Calculated properties

1. rock-salt EuO: PBEsol enthalpy of formation -2.9 eV atom⁻¹; vs observed: formation enthalpy -592 kJ/mol, or -3.068 eV/atom (298 K)
2. BeTiCTe (R3m), V_C (q = 0), 28-atom supercell: RPBE average DOS within approximately ±0.4 eV of the Fermi level 0.474 states/eV per atom
3. HfGeTe4 (Cmc2_1), (110) surface plane, 11.5 Å slab: PBE0@PBE electron affinity χ 3.9 eV
4. Cd5HgS6 (P3m1), As substituting for S (site 1 of 6), 1 in 18: r2SCAN substitution energy E_sub 2.6 eV
5. AlN (Fm-3m): PBE calculated electronic band gap 4.6 eV; vs observed: AlN (phase not stated): band gap 6.0 eV (gate dielectric)
6. GeCrTe3, two-dimensional crystal: PBE calculated largest spacing between adjacent energy levels near the Fermi level 0.247 eV, calculated energy separation between the highest filled and lowest empty states 0.247 eV
7. WZ AlAs, Ge_Al, dopant: Ge, 5.56%: r2SCAN lattice parameter a 4.018 Å, lattice parameter c 6.577 Å, ⟨d_NN⟩ (dopant site, 4-fold coordination) 2.529 Å, ΔV_atom/V_atom 0.512 %
8. MnP-type NiSi, (001) surface plane, 11.0 Å slab: SevenNet-l3i5 (machine-learned potential) specific surface energy 1.7 J/m²